bare Rh(111) slab, surface Rh atom (bonded to 9 Rh, and to 2 C of the adsorbate; 0.2 Å above the adsorbate-free surface's top heavy atom) beside intact adsorbed dicobalt hexacarbonyl tert-butylacetylene, surface concentration Γ = 1.01 nm⁻²; RPBE ΔSCF on r2SCAN+rVV10 geometries (remark: its lab check passed, but had no case like this; at best metastable, as a reacted form is lower); Rh 3d5/2 core-level binding energy relative to E_F (calibrated against one experimental peak) 307.14 eV; Rh 3d5/2 binding energy shift relative to the substrate peak -0.08 eV